First-principles data

Q: What does ωB97M-V/C-PCM//B3LYP-D4 give for Si–C bond breaking by HF$_{2}$⁻ ions in aqueous solution for SiF$_{3}$–CH$_{2}$F, a cluster model of an unexposed or plasma-treated low-k dielectric film (associative pathway, 3 additional explicit waters, etchant concentration 1 mol/L) (remark: this method missed its lab check; the change with temperature is unreliable)?
A: The common logarithm of the transition-state theory (TST) rate per bond per second in 1 molar etchant at 80 °C is -1.6.

Q: What does rev-vdW-DF2 give for the band of the Si-O stretch of O bonded to Si and Zn (one mode per cell) at the reacting site after the step Zn-O-H* + HfCl4 → Zn-O-HfCl3* + HCl (earlier: ZnMe2 binds at O-H and loses Me as CH4, then H2O replaces the grafted group's Me with OH, releasing CH4) on α-cristobalite SiO$_{2}$(101) surface with 4.9 single silanol groups per nm² (cell covering 1.6 square nanometres) (remark: such values missed their lab check in r2SCAN+rVV10; the product may have lower forms)?
A: The harmonic normal-mode frequency is 1037 cm-1.

Task: estimate the DFT (r2SCAN) result for Mg on Al's site next to interstitial H in wurtzite AlN [P63mc] (net spin 0 μB at charge 0 and 1 μB at charge -1, in a metastable form at charge -1) (remark: one charge is never the lowest (negative U); one vibration describes it poorly; other motions may carry the capture; from an extrapolated curve; such barriers missed their lab check, and real ones can be far lower).
Answer: Marcus barrier height for hole trapping at the defect with charge -1 0.22 eV

Task: estimate the binary-encounter-Bethe (BEB) theory on G0W0 levels//ωB97X-D3(BJ) result for gaseous SnMe2(CF3) (name: dimethyl(trifluoromethyl)tin) (remark: not checked against measurements).
Answer: E(σ$_{max}$) for electron-impact ionization 82 eV

Q: What does DFT (r2SCAN) give for an O atom (bonded to 4 In; 3.66 Å from the defect) at an O vacancy holding two H (charge +2; as one H on metal and a hydroxyl; the missing O was bonded to 4 In; nearest metals In at 2.2 Å, In at 2.2 Å, In at 2.2 Å, In at 2.7 Å and In at 3.8 Å) in amorphous In-Ga oxide (In:Ga = 3:1) (remark: not checked against measurements; a learned potential made the glass; without the cell's charged background, about 0.2 eV higher per unit of positive charge; with the core hole its sign may differ)?
A: The initial-state oxygen 1s core-electron binding energy minus its mean value in the film without defects is 0.55 eV and the ΔE$_{B}$(O 1s, initial state) with respect to the same site in the defect-free cell is 0.41 eV.

Q: What does r2SCAN on HSE06 geometries give for the Sn–Al complex (SnHf–AlHf) in monoclinic HfO$_{2}$ (charge 0, spin 1/2, about C1 symmetry, nucleus: O with 1 Al at 2.11 Å, 1 Hf at 2.28 Å and 1 Sn at 2.28 Å, with the most spin) (remark: a lower, rearranged state exists; in a test radical the isotropic part was over 25% off the all-electron value)?
A: The ¹⁷O Fermi contact term is -94.0 MHz and the uniaxial hyperfine constant b of the oxygen-17 nucleus (A∥ = a + 2b) is -116 MHz.

Q: What does harmonic transition-state theory on optB88-vdW//rev-vdW-DF2 give for the step HBr* → Br* + H* on the Al-terminated Al$_{3}$Ti(110) surface with a Br precoverage of 8.6 nm⁻² (1.4 nm² of surface per periodic cell) (remark: the same calculation in rev-vdW-DF2 missed its lab check on clean surfaces' barriers; the layer has a lower arrangement that the search missed; the surface itself rearranges; counts from the reactant's rearranged layer; may include a further rebuilding of the surface)?
A: The log10 of the unblocked reaction probability per gas-surface encounter at 300 °C (no blocking by the layer) is -9.2.

Task: estimate the harmonic transition-state theory on rev-vdW-DF2 result for AlH(CH$_{3}$)$_{2}$_ads → AlH(CH$_{3}$)_ads + CH$_{3}$_ads on the Al/Rh-terminated (110) face of RhAl (areal density of preadsorbed Rh = 15.8 nm⁻²) (1.01 nm² of surface per periodic cell) (remark: this method missed its lab check on clean surfaces' barriers; a bond is so stretched that an adsorbate may be little more than its pieces; a pose with a barely broken bond is lower; an adsorbed state may be short-lived; it may split as it lands; the barrier may be far too high, as the top wasn't joined to the reactant; no saddle, as the path falls straight to the products).
Answer: 200 °C forward rate constant, log10(k/s⁻¹) 9.2, 300 °C forward rate constant, log10(k/s⁻¹) 9.6 and 400 °C forward rate constant, log10(k/s⁻¹) 10.0

Q: What does HISS + one-dimensional multiphonon theory with HSE06 coupling give for the Ni–Se complex ($\mathrm{Ni_{i}}$–$\mathrm{Se_{Si}}$) in diamond cubic Si [Fd$\bar{3}$m, cubic] (net magnetization 1 μB (q = +1), 0 μB (q = 0)) (remark: other routes probably dominate; such values missed their lab check badly, and real capture can be far faster)?
A: The electron capture cross section by direct multiphonon emission at 300 K for the defect in charge state +1 is 4.7e-22 cm².

Q: What does r2SCAN with HSE06 band edges give for Ti on Zn's site in MgZn7Se8 [F-43m] (an ordered alloy, on the 4b site with 4 Se neighbours at a mean 2.47 Å) (remark: this method missed its lab check on levels)?
A: The no-phonon line energy for hole trapping by the defect in charge state 0 is 1.53 eV, the d$_{FC}$ (hole capture, initial charge state 0) is 0.33 eV, the average phonon energy ⟨ħω⟩ for hole trapping at a defect of charge 0 is 22 meV, the Huang–Rhys factor S (lower bound, hole capture, q = 0) is 14.9, the classical energy barrier for hole capture by multiphonon emission at charge 0 is 1.07 eV and the 300 K emission peak width (FWHM) for capture of a VBM hole by the 0 charge state is 0.32 eV.

Task: estimate the DFT (r2SCAN) result for the 11 non-hydroxyl O atoms (those within 4 Å of the defect) at interstitial H (charge -1; as a hydroxyl; nearest metals Zn at 2.3 Å, Zn at 2.5 Å, Zn at 2.6 Å, Zn at 2.6 Å and Ga at 2.8 Å) in amorphous ternary oxide containing gallium and zinc in a mole ratio of 1 to 1 (remark: not checked against measurements; a learned potential made the glass; metals trap two of the electrons; without the cell's charged background, about 0.2 eV higher per unit of positive charge).
Answer: average initial-state O 1s core-level binding energy shift relative to the same atoms in the defect-free structure -0.01 eV

Q: What does PBEsol + defect scattering theory give for the vacancy–N complex ($\mathrm{V_{Al}}$–$\mathrm{N_{i}}$) in AlCu [C2/m, monoclinic] (Al vacancy at the 4i site, nearest neighbor Cu at 2.43 Å, β = 125°) (remark: not checked against measurements; less reliable, as a host atom has left its site; probably only metastable against splitting into two defects)?
A: The direction-averaged residual resistivity per atomic percent in the dilute limit is 23.6 μΩ cm per at.%.

Q: What does LAK on r2SCAN geometries give for an In atom (bonded to 5 O; 3.65 Å from the defect) at interstitial H (charge -1; as H on metal; nearest metals In at 1.8 Å, Zn at 2.2 Å, In at 2.8 Å, In at 3.2 Å and In at 3.2 Å) in amorphous In-Ga-Zn-O (In:Ga:Zn = 10:1:1) (remark: such values missed their lab check, which had only other elements; a learned potential made the glass; usually not the lowest form at this charge; includes a lasting rearrangement of the glass)?
A: The C_Q(¹¹⁵In) is 319 MHz.

Task: estimate the r2SCAN ΔSCF on HSE06 geometries result for a Si atom (bonded to 3 Si at 2.35 to 2.63 Å and 1 Ge at 2.40 Å; 2.1 Å from the defect's centre; 2.1 Å into the Si0.5Ge0.5 from the interface) at a Ge vacancy (charge -2; 3.5 Å into the Si0.5Ge0.5 from the interface) in a stack of fully strained Si$_{0.5}$Ge$_{0.5}$ epilayer on (001)-oriented silicon (remark: atoms' shifts narrowly missed their lab check; one small model of the interface; the frozen core made Si's shifts 12% too large in test molecules).
Answer: shift in the silicon 2p core-electron binding energy from its mean inside the pristine Si$_{0.5}$Ge$_{0.5}$ -0.71 eV

Q: What does HSE06 on r2SCAN geometries give for an In atom (bonded to 5 O at 2.06 to 2.20 Å) (the lower in coupling of 2 such) in amorphous In-Ga-Zn-O (In:Ga:Zn = 3:2:1) (defect-free quenched configuration #8) (remark: such values missed their lab check, which had only other elements; a learned potential made the glass; the sign means little, as η is near 1)?
A: The C_Q(¹¹⁵In) is 183 MHz.

Q: What does transition-state theory on rev-vdW-DF2//r2SCAN+rVV10 give for the etch step (*N)2(*NH)SiCl + HF(g) + H2O(g) → (*N)2SiClF···*NH2 + H2O(g) (HF adding across the Si-N back bond (to *NH), with H2O as the proton's relay) on β-Si$_{3}$N$_{4}$(0001) surface with 6.0 NH$_{2}$ groups and 6.0 NH groups per nm² (computational cell spanning 1.50 nm² in the surface plane) (remark: r2SCAN+rVV10 missed its lab check on barriers)?
A: The log10 of the forward rate constant (s⁻¹) at 25 °C, starting from the adsorbed reactant is -13.1, the log10 of the forward rate constant (s⁻¹) at 250 °C, starting from the adsorbed reactant is -2.2 and the log10 of the forward rate constant (s⁻¹) at 600 °C, starting from the adsorbed reactant is 3.7.

Task: estimate the G0W0@ωB97X-D3(BJ)//ωB97X-D3(BJ) result for gaseous Sn(vinyl)4 (name: tetravinyltin) (remark: not checked against measurements).
Answer: binding energy of occupied level 8, counted from the highest, with levels of like energy grouped 15.5 eV, binding energy of occupied level 9, counted from the highest, with levels of like energy grouped 16.4 eV, binding energy of occupied level 10, counted from the highest, with levels of like energy grouped 18.6 eV, binding energy of occupied level 11, counted from the highest, with levels of like energy grouped 19.1 eV and binding energy of occupied level 12, counted from the highest, with levels of like energy grouped 23.9 eV

Q: What does binary-encounter-Bethe (BEB) theory on G0W0 levels//ωB97X-D3(BJ) give for gaseous TiCl3(SMe) (name: trichloro(methanethiolato)titanium) (remark: not checked against measurements)?
A: The total electron-impact ionization cross section at 10 eV is 0.00531 Å², the total electron-impact ionization cross section at 12 eV is 0.449 Å², the total electron-impact ionization cross section at 15 eV is 3.10 Å², the total electron-impact ionization cross section at 20 eV is 8.10 Å², the total electron-impact ionization cross section at 30 eV is 14.7 Å² and the total electron-impact ionization cross section at 50 eV is 19.6 Å².

Task: estimate the transition-state theory on r2SCAN+rVV10 result for the reaction Ge-Se + H2 → Ge-H + H-Se of one molecule with one Ge-Se bond in amorphous GeSe2 (at one 2.36 Å bond picked as typical, with the attacked Ge bonded to 4 Se, and the leaving Se to 2 Ge at an angle of 102° to the bond) (remark: not checked against measurements; a learned potential made the glass; no tunnelling or back reaction).
Answer: log₁₀ A (pre-exponential factor A in s⁻¹, with zero-point correction, 900 °C) 12.1

Q: What does HSE06 (partly with r2SCAN force constants) + T-matrix and Boltzmann transport give for Rh incorporated on the Si sublattice (RhSi) in zincblende Ge$_{0.5}$Si$_{0.5}$ [F$\bar{4}$3m, cubic] (ordered model, charge q = 0, spin moment 1 μ$_{B}$) (remark: the same calculation in r2SCAN missed its lab check; leaves out scattering by the defect's spin or reorientation; rough, as its electronic state depends on the k-points; the real, disordered material conducts heat much less well)?
A: The κ$_{ph}$ (T = 300 K, n$_{def}$ = 1 × 10¹⁷ cm⁻³) is 129 W/(m·K), the lattice thermal conductivity at 300 K for a defect concentration of 1 × 10¹⁸ cm⁻³ is 112 W/(m·K), the κ$_{ph}$ (T = 300 K, n$_{def}$ = 1 × 10¹⁹ cm⁻³) is 70.1 W/(m·K) and the κ$_{ph}$ (T = 300 K, N$_{def}$ = 1 × 10²⁰ cm⁻³) is 26.2 W/(m·K).

Q: What does HSE06 on r2SCAN geometries give for an extra Ag atom in organosilicate glass (SiCOH) with one methyl group to each Si (charge 0, mean over cells' lowest sites) (remark: not checked against measurements; the glass is a bond-switching model)?
A: The solution energy (atomic Ag reference) is 0.09 eV.

Q: What does LAK on r2SCAN geometries give for an O atom (bonded to 3 In and 1 Ga; 3.30 Å from the defect) at an O vacancy (charge 0; the missing O was bonded to 2 In and 2 Ga; nearest metals Ga at 1.6 Å, In at 2.1 Å, Ga at 2.2 Å, In at 2.4 Å and Ga at 3.4 Å) in amorphous ternary oxide containing indium and gallium in a mole ratio of 2 to 1 (remark: such values missed their lab check; a learned potential made the glass; the structure isn't a minimum in HSE06)?
A: The ¹⁷O NMR quadrupolar coupling parameter C_Q is -2.83 MHz.

Q: What does DFT (r2SCAN) give for a Zn atom (bonded to 5 O; to 4 O without the defect; 2.98 Å from the defect) at an O vacancy with one H 3.7 Å away (charge +1; as H on metal; the missing O was bonded to 3 In and 1 Zn; the metals nearest to the vacant site are Zn at 1.6 Å, In at 2.1 Å, In at 2.6 Å, Zn at 3.0 Å and In at 3.0 Å) in amorphous In-Ga-Zn-O (In:Ga:Zn = 5:1:3) (remark: not checked against measurements; a learned potential made the glass; without the cell's charged background, about 0.2 eV higher per unit of positive charge; with the core hole its sign may differ)?
A: The initial-state zinc 1s core-electron binding energy minus its mean value in the film without defects is -0.35 eV and the ΔE$_{B}$(Zn 1s, initial state) with respect to the same site in the defect-free cell is -0.48 eV.

Task: estimate the r2SCAN molecular dynamics result for the recoil ejection of Ir from the surface of bare Ir(111) surface (surface-normal outward recoil of the topmost Ir (9 Ir-Ir bonds to the surface), lateral cell 0.76 nm², 0 K) (remark: not checked against measurements).
Answer: estimated asymptotic outward kinetic energy of Ir for an initial recoil energy of 9.783 eV 0.45 eV and estimated asymptotic outward kinetic energy of Ir for an initial recoil energy of 12.82 eV 3.52 eV

Task: estimate the PBEsol on HSE06 geometries result for the N–Ga complex (NO–GaMg) in B1 MgO (charge +1, spin 1/2, about C2v symmetry, nucleus: Mg with 5 O at 2.08 to 2.11 Å and 1 N at 2.22 Å, 2.22 Å from the atom with the most spin) (remark: the isotropic part lacks core polarization).
Answer: isotropic HFCC of magnesium-25 1.88 MHz and b(²⁵Mg) = (A∥ − a)/2 -0.17 MHz

Task: estimate the hybrid DFT (HSE06) result for lanthanum and titanium co-doped monoclinic Hf$_{0.5}$Zr$_{0.5}$O$_{2}$ (P21/c) on 12.5% and 6.25% of cation sites respectively, with 3.12% of O sites vacant for charge compensation (zero stress, one Hf$_{13}$Zr$_{13}$La$_{4}$Ti$_{2}$O$_{62}$ special quasirandom structure (SQS)).
Answer: mean static k value at fixed strain 21.5, smallest principal value of ε$_{r}$^S (static) 18.0, middle eigenvalue of the static dielectric tensor at fixed strain 22.9 and largest principal low-frequency dielectric constant, clamped (fixed strain) 23.8

Task: estimate the harmonic transition-state theory on optB88-vdW//rev-vdW-DF2 result for the reaction Al(N(CH3)2)(iPr-amd)* → Al(iPr-amd)* + N(CH3)2* on Al/Cu-terminated θ-CuAl2(101) (iPr-amd: N,N'-diisopropylacetamidinate) (remark: the same calculation in rev-vdW-DF2 missed its lab check on barriers).
Answer: 200 °C forward rate constant, log10(k/s⁻¹) 5.8, 300 °C forward rate constant, log10(k/s⁻¹) 7.2, 400 °C forward rate constant, log10(k/s⁻¹) 8.2 and log10 of the backward rate constant in site⁻¹ s⁻¹ at 300 °C and unit coverages 11.0

Q: What does hybrid DFT (HSE06) give for Fe incorporated on the Zr sublattice (FeZr) in monoclinic ZrO$_{2}$ [P2$_{1}$/c, monoclinic] (net magnetization 4 μB (q = 0), 5 μB (q = -1)) (remark: the spin is unsure)?
A: The configuration-coordinate difference ΔQ between the q = 0 and q = -1 equilibrium geometries is 2.46 amu^½ Å and the largest atomic displacement between the 0 and -1 charge states is 0.24 Å.

Q: What does hybrid DFT (HSE06) give for H_i at the SiO$_{2}$/GaN interface for both polarities of GaN (depth 1.8 Å in amorphous SiO$_{2}$ from interface 1 (Ga-polar (0001) GaN/a-SiO$_{2}$), q = +1: bonded to 1 O, q = -1: bonded to 1 Si) (remark: one site in one model; its depth differs with its charge)?
A: The net spin polarization N↑ − N↓ in charge state +1 is 0.00 Bohr magnetons, the shortest bond length of the H atom, to O, charge state +1 is 0.966 Å and the Q(H) from IAO analysis, charge state +1 is 0.46 e.

Q: What does RPBE give for VSi2 [P6222] (C40 structure, in shear on (0001) along [-12-10], other stresses relaxed)?
A: The shear stress (true) at 1.4% applied shear strain is 1.82 GPa, the shear stress (true) at 3.5% applied shear strain is 4.54 GPa, the shear stress (true) at 7% applied shear strain is 8.98 GPa, the shear stress (true) at 10.5% applied shear strain is 13.2 GPa, the shear stress (true) at 14% applied shear strain is 17.0 GPa and the shear stress (true) at 17.5% applied shear strain is 20.1 GPa.

Q: What does BEEF-vdW on rescaled rev-vdW-DF2 geometries give for Zr_Ni in the outermost plane of δ-Ni$_{2}$Si(100) (Ni termination) (axes chosen so that b < a < c) (remark: the same calculation in rev-vdW-DF2 missed its lab check on pure metals)?
A: The segregation energy relative to the equivalent site 4.4 Å below the surface (negative if this site is favored) is -0.65 eV.

Task: estimate the rev-vdW-DF2 result for subsurface interstitial O under the Si/Ti-terminated C54-TiSi$_{2}$(131) surface (axes a < b < c, the most weakly bound atom of an adsorbed layer of 5.4 O atoms/nm² (4 per cell), with the others left on the surface, most stable site 2.15 to 4.3 Å deep).
Answer: max. host atom displacement (combined effect of all O in the cell) 0.35 Å and substrate deformation energy per supercell caused by all its O atoms 1.75 eV